Simulation summary

formula  case  theory  d(C_ads–Mo_surf), shortest [Å]  d(H_ads–Mo_surf), shortest [Å]  d(O_ads–Mo_surf), shortest [Å]  maximum C–H bond distance in the adsorbate [Å]  C-C bond length of the adsorbed species [Å]  carbon–oxygen bond length in the adsorbate [Å]
CH₃CHOH* on Mo(110) with C5H5 preadsorbed at 2.3 nm⁻²  cell cross-section 1.75 nm^2  rev-vdW-DF2  2.26  2.03  2.28  1.16  1.53  1.50